Calculated properties

Task: estimate the transition-state theory on r2SCAN+rVV10 (no better than guessing on published processes) result for the initial uptake of RuO4 after the inhibitor hexafluoroacetylacetone (enol) (100 Pa; a layer with a one-molecule gap in each cell wherever it stays) on bare Ru(0001) versus methylated amorphous SiO2 (a model of SiOCH), with 2.8 Si-CH3 and 1.4 OH per nm² (precursor at 10 Pa) (remark: this method missed its lab check on sticking probabilities; first steps on ideal surfaces, not a film's selectivity; one patch of a glass that a learned potential made; the slab may have a lower form; this approach missed its lab check on selectivity; uptake on Ru(0001) may be too high; uptake on SiOCH may be too low).
Answer: log10[uptake rate on Ru(0001) / uptake rate on SiOCH] at 150 °C 13.2, log10[uptake rate on Ru(0001) / uptake rate on SiOCH] at 250 °C 11.5 and log10[uptake rate on Ru(0001) / uptake rate on SiOCH] at 350 °C 10.2

Task: estimate the HISS result for S on Si's site next to interstitial Ni in diamond cubic Si [Fd-3m] (net spin 0 μB at charge +2 and 1 μB at charge +1) (remark: other motions may carry the capture; such barriers missed their lab check, and real ones can be far lower).
Answer: E$_{b}$ (Marcus), electron capture, q = +2 0.38 eV

Q: What does HSE06 (relaxed in HSE06) give for F_O in low-density a-InGaZnO$_{4}$ (5.24 g/cm³) (O position with first-shell Ga at 1.80, 1.87 Å and Zn at 1.95 Å in the undefected host, E$_{F}$ at the CB minimum, (1/2)F$_{2}$ and (1/2)O$_{2}$ as energy references) (remark: a learned potential made the glass; not checked against measurements; one site in one model)?
A: The E$_{f}$ (q = +1) is -0.57 eV.

Q: What does scalar-relativistic r2SCAN give for an isolated system of one neutral vanadium atom and one neutral tantalum atom (lowest state found, V(r)/(Z_1Z_2e²/4πε_0r)) (remark: not checked against measurements; r2SCAN's free V atom has a configuration that isn't the lowest in CCSD(T); lacks spin-orbit coupling, which matters here)?
A: The ratio of the interatomic potential to the unscreened nuclear Coulomb repulsion at 1 Å is 0.00499, the ratio of the interatomic potential to the unscreened nuclear Coulomb repulsion at 1.1 Å is 0.00321, the ratio of the interatomic potential to the unscreened nuclear Coulomb repulsion at 1.2 Å is 0.00202, the ratio of the interatomic potential to the unscreened nuclear Coulomb repulsion at 1.3 Å is 0.00120, the ratio of the interatomic potential to the unscreened nuclear Coulomb repulsion at 1.4 Å is 0.000662 and the ratio of the interatomic potential to the unscreened nuclear Coulomb repulsion at 1.5 Å is 0.000292.

Q: What does r2SCAN+rVV10 give for the reaction P-O + HF → P-F + H-O of one molecule with one P-O bond in P-doped silica glass (PSG, atomic P/Si = 1/8, Si$_{32}$P$_{4}$O$_{74}$ supercell) (breaking one 1.58 Å bond, chosen for its low saddle-point energy, between an attacked P with 4 O ligands and a leaving O linking 2 P at an angle of 132°) (remark: the glass is a bond-switching model; other bonds change too; the molecule is no longer intact at the start)?
A: The ΔZPE of the pre-reaction complex (vs. free molecule + bare glass) is 0.14 eV.

Task: estimate the transition-state theory on optB88-vdW//r2SCAN+rVV10 result for tricarbonyl(1,3-cyclohexadiene)ruthenium adsorbed on a full inhibitor layer of trimethoxy(propyl)silane (bound by Si(nPr)(OMe)3 → SiC6H15O3* + ½ H2; 1.9 per nm²), less one molecule per cell, on bare Ru(0001) slab (A = 1.57 nm² per cell) (remark: not checked against measurements; with estimated vibrations).
Answer: E$_{a}$(molecular desorption, 250 °C) in the Arrhenius rate law 1.08 eV, log10[k$_{des}$,mol (s⁻¹)] at 150 °C 5.2, log10[k$_{des}$,mol (s⁻¹)] at 250 °C 7.6 and log10[k$_{des}$,mol (s⁻¹)] at 350 °C 9.3

Task: estimate the HSE06 + Boltzmann transport with a constant mean free path result for perovskite PdLaO3 (structure optimized with r2SCAN, axes chosen so that b > a > c) (remark: not checked against measurements).
Answer: orbital magnetoresistance with the field perpendicular to the current (three-axis average, field × mean free path = 100 T nm) 1.3 %, orbital magnetoresistance with the field perpendicular to the current (three-axis average, field × mean free path = 1000 T nm) 35 %, three-axis-averaged longitudinal orbital magnetoresistance at Bλ = 100 T·nm 0.87 % and three-axis-averaged longitudinal orbital magnetoresistance at Bλ = 1000 T·nm 13 %

Q: What does ωB97M-V//ωB97X-D3(BJ) give for the gas-phase dissociation In(SiH3)⁻ → In⁻ + SiH3 (remark: not checked against measurements; an atom's spin-orbit lowering may be too small)?
A: The energy change on dissociation at 0 K is 2.54 eV.

Task: estimate the HSE06 on r2SCAN geometries result for a Zn atom (bonded to 4 O; to 5 O without the defect; 2.05 Å from the defect) at an O vacancy (charge 0; the missing O was bonded to 2 Ga and 1 Zn; nearest metals Ga at 1.4 Å, Ga at 1.5 Å, Zn at 2.1 Å, Ga at 2.8 Å and Ga at 3.7 Å) in a-InGaZnO (In:Ga:Zn = 2:1:1) (remark: such values missed their lab check; a learned potential made the glass).
Answer: QCC C_Q for Zn-67 -43.3 MHz

Q: What does HISS give for the point defect Co$_{Hf}$ in monoclinic HfO$_{2}$ (M$_{tot}$ = 2 μ_B at q = +1, M$_{tot}$ = 3 μ_B at q = 0, metastable state at q = 0) (remark: the same atoms are lower as another defect; the spin is unsure; a lower electronic state was found; this method missed its lab check)?
A: The E(+1/0) - E$_{VBM}$ is 0.92 eV and the E$_{CBM}$ - E(+1/0) is 5.66 eV.

Q: What does DFT (r2SCAN) give for the Frank partial bounding an intrinsic stacking fault in cubic C [Fd-3m] (Burgers vector 1/3⟨111⟩, line along ⟨110⟩, fault plane (111), core structure: 5/7 ring, with every atom fourfold, dipole array with cores 11 Å apart) (remark: not checked against measurements)?
A: The shortest C-C bond length at the dislocation core is 1.44 Å and the maximum C–C bond length at the dislocation core is 1.82 Å.

Q: What does hybrid DFT (HSE06) give for V_O + H near the interface of a-Al$_{2}$O$_{3}$ on a-InGaZnO$_{4}$ (0.2 angstroms inside the InGaZnO$_{4}$ (amorphous) from interface 1) (remark: one site in one model; shallow levels aren't counted; the passivant doesn't stay bonded at the defect; its depth differs with its charge)?
A: The q(E$_{F}$ = E$_{VBM}$), a-InGaZnO$_{4}$ is 3 e and the thermodynamically stable charge state for E$_{F}$ at the a-InGaZnO$_{4}$ CBM is 1 e.